DFT results

(100)-oriented Fe5Ga surface [C2/m], 10.3 Å thick layer
functional: DFT-PBEsol
surface energy: 2.81 J/m²

(100)-oriented FeCoPt surface [Imm2], 6.6 Å thick layer
functional: DFT-PBEsol
mean distance to the nearest neighbour: 2.450 Å
distance between the film's outermost nuclei: 5.172 Å
shortest distance between two atoms: 2.383 Å

Ba3RuFe2O9 [P-3m1]
functional: OFR2
density of states within about 0.4 eV of the Fermi level: 0.412 states/eV per atom
spin polarisation near the Fermi level: 28.20 %
largest spin moment on one atom: 3.202 μB

Hf2TiNi [P4/mmm], (110) surface, 8.8 Å film
functional: DFT-HSE06
work function: 3.79 eV

SrScCuSSe2 [Cmcm]
functional: DFT-PBEsol
mean electron mass: 0.62 electron masses

SrPdNiZn [R3m], (11-20) surface, 4.3 Å film
functional: N12
density of states within about 0.2 eV of the Fermi level: 0.601 states/eV per atom

(100)-oriented NbNiAl2 surface [I-4m2], 5.7 Å thick layer
functional: DFT-PBEsol
density of states within about 0.2 eV of the Fermi level: 0.747 states/eV per atom

(010)-oriented La7Bi3N2 surface [Cmmm], 12.7 Å thick layer
functional: DFT-r2SCAN
mean distance to the nearest neighbour: 2.729 Å
distance between the film's outermost nuclei: 10.16 Å
shortest distance between two atoms: 2.262 Å

TiSn4S10 [P-3m1], In_Sn (site 2 of 2), sublattice concentration 1/16
functional: r2SCAN+rVV10
remark: doubtful
net spin moment of the cell: 1 μB

Sc2IrCrO8 [Cmmm]
functional: r2SCAN+SOC
density of states within about 0.4 eV of the Fermi level: 0.316 states/eV per atom
largest spin moment on one atom: 1.719 μB
largest orbital moment on one atom, in size: 0.113 μB

C15 YbFe2, neutral V_Fe, supercell size: 24 atoms
functional: DFT-PBEsol
remark: doubtful
density of states within about 0.4 eV of the Fermi level: 3.463 states/eV per atom
net spin moment of the cell: 24.3 μB

BaPbHf2O6 [Amm2], neutral O vacancy (4-fold site), 40-atom cell
functional: DFT (LDA)
calculated gap between filled and empty levels: 1.511 eV